DFT results

When near-interfacial O_i defect in an a-HfO2/a-InGaZn4O7 stack (in amorphous InGaZn4O7, 5.1 Å from interface 2, coordinated by 2 Ga and 2 Zn in charge state 0 and by 2 Ga and 2 Zn in charge state -2) is calculated with DFT-HSE06 (remark: one site in one model; a metastable level; the defect moves or rebonds away from this site; this method missed its lab check), the -1/-2 trap level above the valence band edge of amorphous InGaZn4O7 is 1.42 eV, the conduction band minimum of amorphous InGaZn4O7 minus the (-1/-2) charge transition level is 1.05 eV, the -1/-2 trap level above the valence band edge of amorphous HfO2 is 1.45 eV and the conduction band minimum of amorphous HfO2 minus the (-1/-2) charge transition level is 4.10 eV.